InGaZnO4 (R3m) with Ce on 11.1% of the In sites (1.4×10²¹ cm⁻³), crystal with Ga and Zn in separate layers, periodic array of neutral dopants, at the undoped r2SCAN lattice, no spin-orbit coupling by LAK on r2SCAN geometries (remark: not checked against measurements; dopant states pin the Fermi level, so the carrier count is an estimate) -> mean energy of the minority-spin Ce f level in the conduction band (above the valence band edge) 5.16 eV, bottom of the minority-spin Ce f level in the conduction band (above the valence band edge) 4.96 eV, top of the minority-spin Ce f level in the conduction band (above the valence band edge) 5.58 eV, filling of the minority-spin Ce f level in the conduction band 0.0 %, share on Ce of the minority-spin Ce f level in the conduction band 87 %